Formula  Space group  Case  Theory  Energy relative to the unstrained structure [meV atom⁻¹]  Average of the two in-plane principal stresses (tension taken as positive) [GPa]
half-Heusler TaFeSb  F-43m  -0.5% biaxial strain in the (001) plane  PET-OMat-S (machine-learned potential)  1.029  -1.855